Computed values

Q: What does r²SCAN+rVV10 on rescaled rev-vdW-DF2 geometries give for C diffusing outward at the Ru(10-10) surface (areal density 1.4 C atoms/nm², from the strongest binding site no more than 2.15 Å below the surface to the strongest one on it) (remark: a lower route may have been missed)?
A: The E_a (overall, without ZPE) is 0.17 eV.

Q: What does RPBE on rescaled rev-vdW-DF2 geometries give for outward diffusion of H at the ferromagnetic Co(0001) surface (areal density 2.1 H atoms/nm², from the strongest binding site no more than 2.15 Å below the surface to the strongest one on it)?
A: The E_a (overall, without ZPE) is 0.13 eV.